Simulation summary

r2SCAN+SOC run on tetragonal AlCuRh2 (space group P4/mmm, no. 123) finished: density of states within about 0.4 eV of the Fermi level = 0.807 states/eV per atom